{"formula": "W substituted at the Ta position in non-crystalline Ta₇₅Si₂₅", "case": "unweighted average over sites", "xc": "RPBE on r2SCAN geometries", "remark": "not checked against measurements; a learned potential made the glass; sites were chosen for an easy hop of the host's atom", "E_b(solute–V_Ta), neighbouring pair, positive for attraction [eV]": -0.11, "vacancy exchange barrier with a neighboring Ta vacancy [eV]": 0.91, "excess activation energy of vacancy-mediated hopping over Ta's own (hop barrier difference less vacancy binding) [eV]": 0.57}
{"formula": "Pd substituted at the Ta position in non-crystalline Ta₄N₅", "case": "unweighted average over sites", "xc": "r²SCAN", "remark": "not checked against measurements; a learned potential made the glass; some hops differ from the host atom's; sites were chosen for an easy hop of the host's atom", "E_b(solute–V_Ta), neighbouring pair, positive for attraction [eV]": -0.67}
{"formula": "Ga substituted at the Ta position in non-crystalline TaN", "case": "unweighted average over sites", "xc": "RPBE on r2SCAN geometries", "remark": "not checked against measurements; a learned potential made the glass; only 1 site gave a value; sites were chosen for an easy hop of the host's atom", "E_b(solute–V_Ta), neighbouring pair, positive for attraction [eV]": 0.37, "excess activation energy of vacancy-mediated hopping over Ta's own (hop barrier difference less vacancy binding) [eV]": -1.82}
{"formula": "Al substituted at the Ta position in non-crystalline Cu₅₀Ta₅₀", "case": "unweighted average over sites", "xc": "RPBE on r2SCAN geometries", "remark": "not checked against measurements; a learned potential made the glass; only 2 sites gave a value; sites were chosen for an easy hop of the host's atom", "E_b(solute–V_Ta), neighbouring pair, positive for attraction [eV]": 0.02, "vacancy exchange barrier with a neighboring Ta vacancy [eV]": 0.27}
{"formula": "Si substituted at the Ta position in non-crystalline Ta₅₀C₂₅N₂₅", "case": "unweighted average over sites", "xc": "PBEsol on r2SCAN geometries", "remark": "not checked against measurements; a learned potential made the glass; some hops don't start from their lowest state; some hops differ from the host atom's; sites were chosen for an easy hop of the host's atom", "E_b(solute–V_Ta), neighbouring pair, positive for attraction [eV]": 0.22, "excess activation energy of vacancy-mediated hopping over Ta's own (hop barrier difference less vacancy binding) [eV]": -1.58}
{"formula": "W substituted at the Ta position in non-crystalline TaB₂", "case": "unweighted average over sites", "xc": "RPBE on r2SCAN geometries", "remark": "not checked against measurements; a learned potential made the glass; sites were chosen for an easy hop of the host's atom", "E_b(solute–V_Ta), neighbouring pair, positive for attraction [eV]": -0.05, "vacancy exchange barrier with a neighboring Ta vacancy [eV]": 1.70, "excess activation energy of vacancy-mediated hopping over Ta's own (hop barrier difference less vacancy binding) [eV]": -0.08}
{"formula": "Mo substituted at the Ta position in non-crystalline Ta₅₀Si₂₀N₃₀", "case": "unweighted average over sites", "xc": "r²SCAN", "remark": "not checked against measurements; a learned potential made the glass; sites were chosen for an easy hop of the host's atom", "E_b(solute–V_Ta), neighbouring pair, positive for attraction [eV]": -0.16}
{"formula": "Zr on Ta's site in amorphous Ta4N5", "case": "mean over sites", "xc": "r²SCAN", "remark": "not checked against measurements; a learned potential made the glass; sites were chosen for an easy hop of the host's atom", "E_b(solute–V_Ta), neighbouring pair, positive for attraction [eV]": 0.11, "vacancy exchange barrier with a neighboring Ta vacancy [eV]": 0.87, "excess activation energy of vacancy-mediated hopping over Ta's own (hop barrier difference less vacancy binding) [eV]": -0.23}
{"formula": "Li substituted at the Ta position in non-crystalline TaN", "case": "unweighted average over sites", "xc": "r²SCAN", "remark": "not checked against measurements; a learned potential made the glass; some hops differ from the host atom's; only 2 sites gave a value; sites were chosen for an easy hop of the host's atom", "E_b(solute–V_Ta), neighbouring pair, positive for attraction [eV]": 0.09, "excess activation energy of vacancy-mediated hopping over Ta's own (hop barrier difference less vacancy binding) [eV]": -1.91}
{"formula": "Cu on Ta's site in amorphous Ru37Ta37N26", "case": "mean over sites", "xc": "r²SCAN", "remark": "not checked against measurements; a learned potential made the glass; some hops don't start from their lowest state; some hops differ from the host atom's; only 2 sites gave a value; sites were chosen for an easy hop of the host's atom", "E_b(solute–V_Ta), neighbouring pair, positive for attraction [eV]": -0.49, "excess activation energy of vacancy-mediated hopping over Ta's own (hop barrier difference less vacancy binding) [eV]": -0.69}
{"formula": "W substituted at the Ta position in non-crystalline Ru₅₀Ta₅₀", "case": "unweighted average over sites", "xc": "RPBE on r2SCAN geometries", "remark": "not checked against measurements; a learned potential made the glass; only 1 site gave a value; sites were chosen for an easy hop of the host's atom", "E_b(solute–V_Ta), neighbouring pair, positive for attraction [eV]": -0.02}
{"formula": "Na substituted at the Ta position in non-crystalline Ru₅₀Ta₅₀", "case": "unweighted average over sites", "xc": "r²SCAN", "remark": "not checked against measurements; a learned potential made the glass; some hops differ from the host atom's; only 1 site gave a value; sites were chosen for an easy hop of the host's atom", "E_b(solute–V_Ta), neighbouring pair, positive for attraction [eV]": 0.21}
{"formula": "Ru substituted at the Ta position in non-crystalline Ta₇₅Si₂₅", "case": "unweighted average over sites", "xc": "r²SCAN", "remark": "not checked against measurements; a learned potential made the glass; sites were chosen for an easy hop of the host's atom", "E_b(solute–V_Ta), neighbouring pair, positive for attraction [eV]": -0.02, "vacancy exchange barrier with a neighboring Ta vacancy [eV]": 1.22, "excess activation energy of vacancy-mediated hopping over Ta's own (hop barrier difference less vacancy binding) [eV]": 0.76}
{"formula": "B on Ta's site in amorphous Ta4N5", "case": "mean over sites", "xc": "PBEsol on r2SCAN geometries", "remark": "not checked against measurements; a learned potential made the glass; some hops differ from the host atom's; only 2 sites gave a value; sites were chosen for an easy hop of the host's atom", "E_b(solute–V_Ta), neighbouring pair, positive for attraction [eV]": -0.15, "excess activation energy of vacancy-mediated hopping over Ta's own (hop barrier difference less vacancy binding) [eV]": -0.14}
{"formula": "Al substituted at the Ta position in non-crystalline Ir₄₅Ta₅₅", "case": "unweighted average over sites", "xc": "r²SCAN", "remark": "not checked against measurements; a learned potential made the glass; only 2 sites gave a value; sites were chosen for an easy hop of the host's atom", "E_b(solute–V_Ta), neighbouring pair, positive for attraction [eV]": -0.29, "vacancy exchange barrier with a neighboring Ta vacancy [eV]": 0.27}
{"formula": "Na substituted at the Ta position in non-crystalline Ta₅₀C₂₅N₂₅", "case": "unweighted average over sites", "xc": "r²SCAN", "remark": "not checked against measurements; a learned potential made the glass; only 1 site gave a value; sites were chosen for an easy hop of the host's atom", "E_b(solute–V_Ta), neighbouring pair, positive for attraction [eV]": -0.24, "vacancy exchange barrier with a neighboring Ta vacancy [eV]": 0.48, "excess activation energy of vacancy-mediated hopping over Ta's own (hop barrier difference less vacancy binding) [eV]": -1.04}
{"formula": "Au substituted at the Ta position in non-crystalline Cu₅₀Ta₅₀", "case": "unweighted average over sites", "xc": "RPBE on r2SCAN geometries", "remark": "not checked against measurements; a learned potential made the glass; only 2 sites gave a value; sites were chosen for an easy hop of the host's atom", "E_b(solute–V_Ta), neighbouring pair, positive for attraction [eV]": 0.07, "vacancy exchange barrier with a neighboring Ta vacancy [eV]": 0.46}
{"formula": "Sn substituted at the Ta position in non-crystalline Ta₃₆Si₁₄N₅₀", "case": "unweighted average over sites", "xc": "RPBE on r2SCAN geometries", "remark": "not checked against measurements; a learned potential made the glass; some hops don't start from their lowest state; the glass settled further at some sites; only 1 site gave a value; sites were chosen for an easy hop of the host's atom", "E_b(solute–V_Ta), neighbouring pair, positive for attraction [eV]": 0.87}
{"formula": "Mo on Ta's site in amorphous Ni50Ta50", "case": "mean over sites", "xc": "r²SCAN", "remark": "not checked against measurements; a learned potential made the glass; only 2 sites gave a value; sites were chosen for an easy hop of the host's atom", "E_b(solute–V_Ta), neighbouring pair, positive for attraction [eV]": -0.50, "vacancy exchange barrier with a neighboring Ta vacancy [eV]": 0.30}
{"formula": "Ru substituted at the Ta position in non-crystalline Ta₅₀C₂₅N₂₅", "case": "unweighted average over sites", "xc": "r²SCAN", "remark": "not checked against measurements; a learned potential made the glass; sites were chosen for an easy hop of the host's atom", "E_b(solute–V_Ta), neighbouring pair, positive for attraction [eV]": -0.65}
{"formula": "Cu substituted at the Ta position in non-crystalline Ni₅₀Ta₅₀", "case": "unweighted average over sites", "xc": "PBEsol on r2SCAN geometries", "remark": "not checked against measurements; a learned potential made the glass; only 2 sites gave a value; sites were chosen for an easy hop of the host's atom", "E_b(solute–V_Ta), neighbouring pair, positive for attraction [eV]": -0.35, "vacancy exchange barrier with a neighboring Ta vacancy [eV]": 0.34}
{"formula": "Ti on Ta's site in amorphous Ta36Si14N50", "case": "mean over sites", "xc": "RPBE on r2SCAN geometries", "remark": "not checked against measurements; a learned potential made the glass; only 1 site gave a value; sites were chosen for an easy hop of the host's atom", "E_b(solute–V_Ta), neighbouring pair, positive for attraction [eV]": -0.24, "vacancy exchange barrier with a neighboring Ta vacancy [eV]": 0.62, "excess activation energy of vacancy-mediated hopping over Ta's own (hop barrier difference less vacancy binding) [eV]": -0.16}
{"formula": "Nb substituted at the Ta position in non-crystalline Ta₂N", "case": "unweighted average over sites", "xc": "RPBE on r2SCAN geometries", "remark": "not checked against measurements; a learned potential made the glass; sites were chosen for an easy hop of the host's atom", "E_b(solute–V_Ta), neighbouring pair, positive for attraction [eV]": 0.06, "vacancy exchange barrier with a neighboring Ta vacancy [eV]": 0.59, "excess activation energy of vacancy-mediated hopping over Ta's own (hop barrier difference less vacancy binding) [eV]": -0.14}
{"formula": "Rh substituted at the Ta position in non-crystalline Ta₅₀C₂₅N₂₅", "case": "unweighted average over sites", "xc": "r²SCAN", "remark": "not checked against measurements; a learned potential made the glass; sites were chosen for an easy hop of the host's atom", "E_b(solute–V_Ta), neighbouring pair, positive for attraction [eV]": -0.61}
{"formula": "Ge on Ta's site in amorphous TaN", "case": "mean over sites", "xc": "PBEsol on r2SCAN geometries", "remark": "not checked against measurements; a learned potential made the glass; some hops don't start from their lowest state; the glass settled further at some sites; some hops differ from the host atom's; sites were chosen for an easy hop of the host's atom", "E_b(solute–V_Ta), neighbouring pair, positive for attraction [eV]": -0.04}
{"formula": "Mo substituted at the Ta position in non-crystalline Ru₅₀Ta₅₀", "case": "unweighted average over sites", "xc": "PBEsol on r2SCAN geometries", "remark": "not checked against measurements; a learned potential made the glass; only 2 sites gave a value; sites were chosen for an easy hop of the host's atom", "E_b(solute–V_Ta), neighbouring pair, positive for attraction [eV]": -0.02, "vacancy exchange barrier with a neighboring Ta vacancy [eV]": 1.01}
{"formula": "Cu substituted at the Ta position in non-crystalline Ta₄N₅", "case": "unweighted average over sites", "xc": "PBEsol on r2SCAN geometries", "remark": "not checked against measurements; a learned potential made the glass; some hops differ from the host atom's; only 2 sites gave a value; sites were chosen for an easy hop of the host's atom", "E_b(solute–V_Ta), neighbouring pair, positive for attraction [eV]": -0.58}
{"formula": "Rh substituted at the Ta position in non-crystalline Ta₄₀W₃₅Si₂₅", "case": "unweighted average over sites", "xc": "r²SCAN", "remark": "not checked against measurements; a learned potential made the glass; only 2 sites gave a value; sites were chosen for an easy hop of the host's atom", "E_b(solute–V_Ta), neighbouring pair, positive for attraction [eV]": -0.04, "vacancy exchange barrier with a neighboring Ta vacancy [eV]": 0.84, "excess activation energy of vacancy-mediated hopping over Ta's own (hop barrier difference less vacancy binding) [eV]": -0.06}
{"formula": "Ti on Ta's site in amorphous TaC", "case": "mean over sites", "xc": "r²SCAN", "remark": "not checked against measurements; a learned potential made the glass; sites were chosen for an easy hop of the host's atom", "E_b(solute–V_Ta), neighbouring pair, positive for attraction [eV]": -0.06, "vacancy exchange barrier with a neighboring Ta vacancy [eV]": 0.93, "excess activation energy of vacancy-mediated hopping over Ta's own (hop barrier difference less vacancy binding) [eV]": -0.43}
{"formula": "Ag on Ta's site in amorphous Ta2N", "case": "mean over sites", "xc": "PBEsol on r2SCAN geometries", "remark": "not checked against measurements; a learned potential made the glass; only 1 site gave a value; sites were chosen for an easy hop of the host's atom", "E_b(solute–V_Ta), neighbouring pair, positive for attraction [eV]": 0.39}
{"formula": "Mg substituted at the Ta position in non-crystalline TaC", "case": "unweighted average over sites", "xc": "PBEsol on r2SCAN geometries", "remark": "not checked against measurements; a learned potential made the glass; some hops differ from the host atom's; some hops don't start from their lowest state; sites were chosen for an easy hop of the host's atom", "E_b(solute–V_Ta), neighbouring pair, positive for attraction [eV]": 0.20}
{"formula": "B substituted at the Ta position in non-crystalline TaN", "case": "unweighted average over sites", "xc": "r²SCAN", "remark": "not checked against measurements; a learned potential made the glass; some hops differ from the host atom's; some hops don't start from their lowest state; sites were chosen for an easy hop of the host's atom", "E_b(solute–V_Ta), neighbouring pair, positive for attraction [eV]": 0.56, "excess activation energy of vacancy-mediated hopping over Ta's own (hop barrier difference less vacancy binding) [eV]": -0.49}